Simulation summary

At the WC level, tetragonal Li2 Rb2 Se1 Te1 (P4mm) shows a theoretical smallest direct gap of 2.179 eV.